First-principles data

At the DFT (PBEsol) level, LuNi2Ge2 (space group I4/mmm) (remark: not checked against measurements) shows a ρλ along the a axis at constant λ of 12.1 ×10⁻¹⁶ Ω m², a product of bulk resistivity and electron mean free path for current along c, with constant mean free path of 8.17 ×10⁻¹⁶ Ω m² and an orientation-averaged ρ₀λ figure of merit in the constant-mean-free-path approximation of 10.4 ×10⁻¹⁶ Ω m².